DFT results

Calculations on a free-standing 2.84 nm thick (111) film of Al2Sc (Fd-3m) (25 atomic layers, both faces Al-terminated and cut 1.64 Å above the next Sc layer, 300 K, current along [1-21]) with r²SCAN (remark: not checked against measurements) yield a ballistic conductance normalised to width of 15.3 G₀/nm, a ballistic Landauer conductance per cross-sectional area G/A of 0.418 ×10¹⁵ S/m², an area-normalized ballistic conductance relative to bulk of 0.764 and a fraction of bulk conductivity at the same constant scattering time of 0.632. Calculations on an isolated 0.24 nm thick (110) slab of ScAl (Pm-3m) (1 atomic layer, 300 K, current along [001]) with PBEsol on rescaled r2SCAN geometries (remark: not checked against measurements; the relaxation wasn't fully converged) yield a Sharvin conductance per unit width with EF shifted by -0.2 eV of 4.96 G₀/nm, a Sharvin conductance per unit width with EF shifted by -0.1 eV of 4.92 G₀/nm, a Sharvin conductance per unit width with EF shifted by +0.1 eV of 3.92 G₀/nm and a Sharvin conductance per unit width with EF shifted by +0.2 eV of 3.41 G₀/nm. With PBEsol on rescaled r2SCAN geometries, we obtain for an isolated 3.14 nm thick (001) slab of IrSi (Pnma) (40 atomic layers, both faces Si-terminated and cut 0.89 Å above the next Ir layer, 300 K, current along [010]) (remark: not checked against measurements) a Sharvin conductance per unit width with EF shifted by -0.2 eV of 22.4 G₀/nm, a Sharvin conductance per unit width with EF shifted by -0.1 eV of 25.9 G₀/nm, a Sharvin conductance per unit width with EF shifted by +0.1 eV of 26.2 G₀/nm and a Sharvin conductance per unit width with EF shifted by +0.2 eV of 25.1 G₀/nm. With RPBE on rescaled r2SCAN geometries, we obtain for an isolated 3.22 nm thick (010) slab of ZrSi2 (Cmcm) (21 atomic layers, both faces Si-terminated and cut 2.14 Å above the next Zr layer, 300 K, current along [001]) (remark: not checked against measurements) a Sharvin conductance per unit width with EF shifted by -0.2 eV of 17.4 G₀/nm, a Sharvin conductance per unit width with EF shifted by -0.1 eV of 17.2 G₀/nm, a Sharvin conductance per unit width with EF shifted by +0.1 eV of 17.4 G₀/nm and a Sharvin conductance per unit width with EF shifted by +0.2 eV of 16.9 G₀/nm. With PBEsol on rescaled r2SCAN geometries, we obtain for an isolated 0.64 nm thick (100) slab of W2N (I41/amd) (3 atomic layers, 300 K, current along [010]) (remark: not checked against measurements) a Sharvin conductance per unit width with EF shifted by -0.2 eV of 5.04 G₀/nm, a Sharvin conductance per unit width with EF shifted by -0.1 eV of 5.90 G₀/nm, a Sharvin conductance per unit width with EF shifted by +0.1 eV of 5.18 G₀/nm and a Sharvin conductance per unit width with EF shifted by +0.2 eV of 5.86 G₀/nm. With PBEsol + non-self-consistent spin-orbit coupling on rescaled r2SCAN geometries, we obtain for an isolated 2.97 nm thick (110) slab of AuAl2 (Fm-3m) (14 atomic layers, 300 K, current along [1-10]) (remark: not checked against measurements) a Sharvin conductance per unit width with EF shifted by -0.2 eV of 23.6 G₀/nm, a Sharvin conductance per unit width with EF shifted by -0.1 eV of 23.3 G₀/nm, a Sharvin conductance per unit width with EF shifted by +0.1 eV of 22.1 G₀/nm and a Sharvin conductance per unit width with EF shifted by +0.2 eV of 20.7 G₀/nm. Calculations on a free-standing 1.93 nm thick (0001) film of Al3Ir (P63/mmc) (15 atomic layers, both faces Al-terminated and cut 1.32 Å above the next Al/Ir layer, 300 K, current along [1-100]) with PBEsol on rescaled r2SCAN geometries (remark: not checked against measurements) yield a Sharvin conductance per unit width with EF shifted by -0.2 eV of 9.05 G₀/nm, a Sharvin conductance per unit width with EF shifted by -0.1 eV of 8.63 G₀/nm, a Sharvin conductance per unit width with EF shifted by +0.1 eV of 8.85 G₀/nm and a Sharvin conductance per unit width with EF shifted by +0.2 eV of 9.05 G₀/nm. With RPBE on rescaled r2SCAN geometries, we obtain for a free-standing 3.09 nm thick (010) film of TiSi2 (Fddd) (with a the shortest axis and c the longest, 45 atomic layers, both faces Si-terminated and cut 0.72 Å above the next Ti layer, 300 K, current along [10-1]) (remark: not checked against measurements) a Sharvin conductance per unit width with EF shifted by -0.2 eV of 20.1 G₀/nm, a Sharvin conductance per unit width with EF shifted by -0.1 eV of 20.1 G₀/nm, a Sharvin conductance per unit width with EF shifted by +0.1 eV of 17.6 G₀/nm and a Sharvin conductance per unit width with EF shifted by +0.2 eV of 16.3 G₀/nm. Calculations on an isolated 0.69 nm thick (100) slab of NbAs (I41md) (4 atomic layers, with 2.4 Cl atoms/nm² adsorbed in an ordered layer on the top face, 300 K, current along [010]) with PBEsol on rescaled r2SCAN geometries (remark: not checked against measurements; a slightly lower magnetic state may exist) yield a ballistic conductance normalised to width of 3.01 G₀/nm, a ballistic Landauer conductance per cross-sectional area G/A of 0.339 ×10¹⁵ S/m², an area-normalized ballistic conductance relative to bulk of 6.25 and a fraction of bulk conductivity at the same constant scattering time of 2.83. Calculations on an isolated 3.99 nm thick (110) slab of Nb (Im-3m) (17 atomic layers, 300 K, current along [1-1-1]) with PBEsol + non-self-consistent spin-orbit coupling on rescaled r2SCAN geometries (remark: not checked against measurements; a lower magnetic state may have been missed) yield a Sharvin conductance per unit width with EF shifted by -0.2 eV of 85.4 G₀/nm, a Sharvin conductance per unit width with EF shifted by -0.1 eV of 83.0 G₀/nm, a Sharvin conductance per unit width with EF shifted by +0.1 eV of 72.6 G₀/nm and a Sharvin conductance per unit width with EF shifted by +0.2 eV of 67.5 G₀/nm. With RPBE on rescaled r2SCAN geometries, we obtain for an isolated 1.03 nm thick (100) slab of OsSi (Pm-3m) (7 atomic layers, both faces Si-terminated, 300 K, current along [011]) (remark: not checked against measurements; functionals differ widely on its moments) a ballistic conductance normalised to width of 11.7 G₀/nm, a ballistic Landauer conductance per cross-sectional area G/A of 0.872 ×10¹⁵ S/m², an area-normalized ballistic conductance relative to bulk of 1.82 and a fraction of bulk conductivity at the same constant scattering time of 0.780. Calculations on a free-standing 3.12 nm thick (001) film of WSi2 (I4/mmm) (24 atomic layers, both faces Si-terminated and cut 1.29 Å above the next W layer, 300 K, current along [110]) with PBEsol on rescaled r2SCAN geometries (remark: not checked against measurements) yield a Sharvin conductance per unit width with EF shifted by -0.2 eV of 11.5 G₀/nm, a Sharvin conductance per unit width with EF shifted by -0.1 eV of 9.71 G₀/nm, a Sharvin conductance per unit width with EF shifted by +0.1 eV of 9.85 G₀/nm and a Sharvin conductance per unit width with EF shifted by +0.2 eV of 11.8 G₀/nm.